First-principles data

1. beta-MgMoO4: NEVPT2 Ni(II) ³T2 crystal-field band energy 0.96 eV, Ni²⁺ ³A_2 → ³T_1(F) transition energy 1.64 eV, energy of the ³T_1(³P) absorption band of Ni²⁺ 3.27 eV
2. WC electrode on the HfO2/SiO2 bilayer (1.8 nm/0.7 nm) with 2 N at the O plane and 1 Sc at the cap plane: r2SCAN VGS(th) 0.123 V, log10 of the gate leakage J_leak -3.12 A/cm², effective work function (EWF) 4.33 eV